First-principles data

The $\mathrm{B_{Ga}}$–$\mathrm{V_{Ga}}$ complex in GaN (charge -3, C1 symmetry, local vibrational mode: the highest of 6 found about its light atoms, mainly a stretch of N-B) was studied in HSE06 at r2SCAN's lattice (remark: the defect has a further local mode, which wasn't calculated; further local modes may be missing), where its harmonic wavenumber equals 953 cm-1.